Computed values

Crystal & Space group & System & Theory & Relative energy E$_{rel}$ (reference: P3m1 ordering) [meV per atom] \\
\hline
BaSrZn$_6$In & P$\bar{3}$m1 & ordered, space group P$\bar{3}$m1, 0% unlike pairs & PET-OMat-S (machine-learned potential) & -3.415 \\